the second transition state in the aqueous oxidation of the Si-H bond of Si-H on the dimer of a nine-atom cage cut from Si(100) and capped with H (a cluster model of silicon) by H2O2 with F⁻, 3 further explicit waters, etchant at 1 mol/L, its parts already together, multistep oxidation; at this point: H-O forms, Si-H breaks, O-O breaks and H transfer; ωB97M-V/SMD//B3LYP-D4; Wiberg bond order (WBO) of the silicon–hydrogen bond to the leaving group 0.66; central Si atomic charge (IAO) 0.41 e; intrinsic atomic orbital (IAO) charge of the departing hydrogen -0.09 e
phosphorus on the Ru sublattice at the Σ3 (112)[11̄0] symmetric tilt grain boundary in RuAl with the CsCl structure, number of solute atoms per unit GB area = 1.15 nm⁻²; RPBE (remark: not checked against measurements); ΔE_seg, most stable site, referenced to the like site in bulk RuAl (negative for binding) -0.90 eV